Relaxed structures from a DFT study of the gas-phase protolysis MoH2(EtCp)2 + HCOOH → MoH(EtCp)2(HCOO) + H2

They can include metastable forms and fragments. Learned potentials proposed many of the starting structures.

A free molecule (15 C, 20 H, 1 Mo and 2 O atoms, singlet), relaxed in ωB97X-D3(BJ):
38
pbc="F F F"
Mo 0.247 0.208 0.656
C -3.363 0.761 -0.852
H -4.057 1.36 -1.462
H -3.882 -0.173 -0.584
H -2.489 0.492 -1.464
C -2.93 1.536 0.39
H -2.51 2.513 0.101
H -3.809 1.75 1.025
C -1.914 0.819 1.24
C -1.818 -0.582 1.449
H -2.372 -1.335 0.892
C -0.804 -0.869 2.391
H -0.501 -1.862 2.716
C -0.274 0.394 2.816
H 0.469 0.537 3.596
C -0.942 1.437 2.097
H -0.806 2.509 2.223
C 1.77 -0.638 -3.103
H 1.887 -1.372 -3.915
H 0.698 -0.431 -2.972
H 2.272 0.289 -3.424
C 2.371 -1.177 -1.807
H 1.954 -2.163 -1.558
H 3.457 -1.338 -1.937
C 2.222 -0.271 -0.618
C 2.372 -0.665 0.739
H 2.595 -1.673 1.083
C 2.253 0.52 1.543
H 2.426 0.571 2.614
C 1.96 1.628 0.686
H 1.858 2.673 0.971
C 1.93 1.116 -0.652
H 1.749 1.703 -1.549
H -0.391 1.249 -0.461
O -0.417 -1.122 -0.848
C -0.398 -2.411 -0.697
H -0.79 -2.936 -1.602
O -0.021 -3.05 0.272

The reactants' complex (15 C, 22 H, 1 Mo and 2 O atoms, singlet), relaxed in ωB97X-D3(BJ):
40
pbc="F F F"
Mo 0.381 0.05 -0.355
C -3.208 -1.433 -1.389
H -4.265 -1.626 -1.148
H -2.581 -1.925 -0.63
H -3 -1.905 -2.363
C -2.927 0.067 -1.424
H -3.229 0.533 -0.473
H -3.542 0.539 -2.211
C -1.491 0.43 -1.698
C -0.525 -0.351 -2.396
H -0.685 -1.35 -2.797
C 0.665 0.439 -2.527
H 1.571 0.142 -3.052
C 0.45 1.705 -1.895
H 1.152 2.536 -1.856
C -0.883 1.68 -1.384
H -1.371 2.489 -0.843
C -0.685 -1.387 3.242
H -1.355 -2.002 3.863
H -1.286 -0.617 2.735
H 0.017 -0.878 3.921
C 0.051 -2.251 2.222
H 0.669 -2.999 2.75
H -0.671 -2.82 1.614
C 0.961 -1.49 1.293
C 1.628 -0.264 1.569
H 1.498 0.335 2.468
C 2.488 0.065 0.48
H 3.151 0.925 0.408
C 2.348 -0.984 -0.484
H 2.898 -1.06 -1.419
C 1.395 -1.937 0.008
H 1.096 -2.869 -0.469
H -0.986 -0.576 0.36
H -0.128 1.155 0.801
O 3.027 3.371 -0.35
C 2.379 3.819 0.565
H 2.615 4.779 1.069
O 1.304 3.265 1.116
H 1.073 2.4 0.68
